| compound | symmetry | system | functional | remark | result |
|---|---|---|---|---|---|
| KAcS2 | P4/mmm | - | r2SCAN+rVV10 | - | shear modulus 20 GPa; Young's modulus 53 GPa |
| Li3BC2 | P-3m1 | - | DFT-r2SCAN | - | ratio of the second-greatest to the greatest of the three principal plasma energies 1; share of sunlight that a flat surface absorbs 47 %; transmittance of daylight through a film 10 nm thick 76 %; plasmonic quality −ε1/ε2 at 633 nm 1.63; reflectance at 633 nm 59 %; contrast of the reflectance between polarisations at 633 nm 67 points |
| BAsO3 | Cc | - | DFT-r2SCAN | without LO-TO splitting | top optical phonon 1420 cm-1 |
| Ta2Ge | Pnma | - | DFT-r2SCAN | - | volume 16.9 Å³/atom |
| CdIn5S8 | F-43m | - | r2SCAN+rVV10 | - | net moment 0.00 μB/atom |
| (110) HgGa2SiP4 surface | Pmn21 | - | DFT-r2SCAN | - | surface energy 0.59 J/m2 |
| Ti6Ta2CN7 | R-3m | - | DFT-r2SCAN | - | bulk modulus 301 GPa |
| (01-11) Mg6GaSi2 surface | P-3m1 | - | DFT-r2SCAN | - | work function 3.46 eV |
| MgBe4S5 | I-4 | temperature: 300 | r2SCAN+rVV10 | - | lattice thermal conductivity in its best direction at 300 K by the Boltzmann equation in r2SCAN 35.18 W/(m K); mean lattice thermal conductivity with one isotope of each element at 300 K by the Boltzmann equation in r2SCAN 35.90 W/(m K); share of the heat-carrying phonons' scattering that is by four-phonon collisions at 300 K by the Boltzmann equation in r2SCAN 4.0 %; free path beyond which half of the heat is carried at 300 K by the Boltzmann equation in r2SCAN 172.4 nm; lattice thermal conductivity along a at 300 K by the Boltzmann equation in r2SCAN 35.18 W/(m K); lattice thermal conductivity along b at 300 K by the Boltzmann equation in r2SCAN 35.18 W/(m K) |
| CSe2 | Cmce | (012) surface | r2SCAN+rVV10 | - | surface energy 0.14 J/m2 |
| PtSiS | Pca21 | temperature: 300 | Boltzmann equation in PET-MAD, on a structure that the potential relaxed and DFT didn't | - | mean lattice thermal conductivity at 300 K by the Boltzmann equation in a learned potential 36.53 W/(m K); lattice thermal conductivity in its best direction at 300 K by the Boltzmann equation in a learned potential 41.68 W/(m K); lattice thermal conductivity in its worst direction at 300 K by the Boltzmann equation in a learned potential 27.38 W/(m K); ratio of the best direction's lattice thermal conductivity to the worst's at 300 K by the Boltzmann equation in a learned potential 1.52; mean lattice thermal conductivity with one isotope of each element at 300 K by the Boltzmann equation in a learned potential 37.63 W/(m K); mean width of the phonons, as a share of their frequency, at 300 K by the Boltzmann equation in a learned potential 0.24 % |
| Tb3Al | Pm-3m | - | r2SCAN with the coupling to phonons | - | Sommerfeld coefficient γ in r2SCAN 18.46 mJ/(mol K²) |